Compound  System  Method  Remark  top-interface electron Schottky barrier shift with respect to the unmodified interface [eV]
zero-bias junction of FE Hf0.5Zr0.5O2(001) (Pca2_1) with Ti-terminated TiN(111) on both sides  N = 8 cation planes, ordered alloy, strained rock-salt TiN fitted to the film, atomically sharp single-domain model, polarization referenced to cubic fluorite, W replacing the electrode metal in the plane touching the top interface, polarization directed toward the top interface  LDA on r²SCAN+rVV10 geometries  not checked against measurements; the reference film became distorted at an interface  1.04